Computed values

r²SCAN predicts that LaIrCu (Imma) has a resistivity at 300 K of 46.7 μΩ cm.